First-principles data

RPBE predicts that the (31-41) twin in hcp Re (remark: not checked against measurements) has a separation energy of 4.57 J m⁻².